First-principles data

orthorhombic GaSBr in Pmmn, No. 59, under uniaxial strain of -3.6% in the [010] direction; revPBE+D3; strain energy Es 5.996 meV/atom; uniaxial stress (+ tensile, − compressive) -2.247 GPa
monoclinic HZO in Pc, No. 7, under biaxial strain of -0.5% in the (001) plane; DFT-PBEsol; mh* (harmonic average over directions) 1.868 m₀; strain energy Es 0.839 meV/atom; average in-plane stress (σxx + σyy)/2 (tensile > 0) -2.090 GPa